{"compound": "BaZn", "space_group": "R-3m", "method": "PBEsol", "ρ × λ parallel to the c axis [10⁻¹⁶ Ω m²]": 68.89, "relative energy E_rel vs. the CsCl-type polymorph [meV/atom]": -34.55}
{"compound": "Cu3Ni2Ba", "space_group": "P6/mmm", "method": "r2SCAN", "ρ × λ parallel to the c axis [10⁻¹⁶ Ω m²]": 15.63}
{"compound": "Ba4GeP", "space_group": "P4/mmm", "method": "r2SCAN", "ρ × λ parallel to the c axis [10⁻¹⁶ Ω m²]": 40.51}
{"compound": "PtLaP", "space_group": "P63/mmc", "system": "at the lattice parameters of LaPtAs", "method": "r2SCAN", "ρ × λ parallel to the c axis [10⁻¹⁶ Ω m²]": 127.5}
{"compound": "Pt2BaBAs", "space_group": "I4mm", "method": "r2SCAN", "ρ × λ parallel to the c axis [10⁻¹⁶ Ω m²]": 117.1}
{"compound": "MgGa2ZnBa", "space_group": "I-4m2", "system": "at the lattice parameters of BaZnGa2Al", "method": "PBEsol", "ρ × λ parallel to the c axis [10⁻¹⁶ Ω m²]": 13.81}
{"compound": "SnTiTe", "space_group": "P4/nmm", "method": "r2SCAN", "remark": "doubtful: two programs disagree under PBEsol", "ρ × λ parallel to the c axis [10⁻¹⁶ Ω m²]": 373.9}
{"compound": "AlAg2Y3", "space_group": "P4/mmm", "method": "r2SCAN", "ρ × λ parallel to the c axis [10⁻¹⁶ Ω m²]": 29.00}